In at the Σ5 (310)[001] symmetric tilt grain boundary in bcc Mo, substituting for Mo 2.1 Å from the boundary plane, one solute atom per 0.78 nm² | DFT (r2SCAN) (remark: this method missed its lab check) | segregation energy relative to a substitutional site in bulk Mo (negative = favorable segregation): -0.30 eV